DFT results

When an In atom (bonded to 6 O; 2.94 Å from the defect) at an O vacancy holding two H (charge 0; as two H on metals; the missing O was bonded to 3 In and 1 Zn; nearest metals Zn at 1.9 Å, In at 2.2 Å, In at 2.2 Å, In at 2.3 Å and Zn at 3.0 Å) in InGaZnO4 (amorphous) is calculated with r2SCAN (remark: not checked against measurements; a learned potential made the glass; with the core hole its sign may differ), the In 1s XPS binding energy shift (initial-state approximation) referenced to the mean of all In sites in the defect-free film is 0.01 eV and the ΔE_B(In 1s, initial state) with respect to the same site in the defect-free cell is 0.05 eV.